DFT results

Calculations on NpRh3H (space group Pm-3m) with r²SCAN yield a number of 1s electrons per hydrogen atom in filled states of 1.0 and an occupied H 1s band center relative to the Fermi level of -7.67 eV. With r²SCAN, we obtain for AsBa2BiPd6 (space group R-3m, #166) a number of 5p electrons per barium atom in filled states of 6.0, an occupied Ba 5p band center relative to the Fermi level of -13.90 eV, a number of 4d electrons per palladium atom in filled states of 9.4, an occupied Pd 4d band center relative to the Fermi level of -2.74 eV, a number of 6s electrons per bismuth atom in filled states of 1.6 and an occupied Bi 6s band center relative to the Fermi level of -11.72 eV. Calculations on Mg3Ag4Zn4 (space group I4/mmm) with r²SCAN yield an interband part of Im ε(ω) at a photon energy of 0.5 eV of 75, an interband part of Im ε(ω) at a photon energy of 0.75 eV of 33, an interband part of Im ε(ω) at a photon energy of 1 eV of 21, an interband part of Im ε(ω) at a photon energy of 1.25 eV of 15, an interband part of Im ε(ω) at a photon energy of 1.5 eV of 16 and an interband part of Im ε(ω) at a photon energy of 2 eV of 19. With r2SCAN+rVV10, we obtain for AuClTe2 (space group Cmcm, #63) a CIELAB lightness L* of 76, an a* of -3, a CIE 1976 b* coordinate of 4 and a metric chroma C*ab of 5.